Calculated properties

Task: estimate the HSE06 on r²SCAN geometries result for an O atom (bonded to 2 In and 1 Zn; 3.30 Å from the defect) at an O vacancy (charge 0; the missing O was bonded to 3 In and 1 Zn; nearest metals In at 1.5 Å, In at 2.0 Å, Zn at 2.8 Å, In at 2.8 Å and In at 3.3 Å) in low-density amorphous structure of InGaZnO4 at 5.24 grams per cubic centimetre (remark: such values missed their lab check; a learned potential made the glass).
Answer: ¹⁷O quadrupole coupling constant (C_Q) 4.61 MHz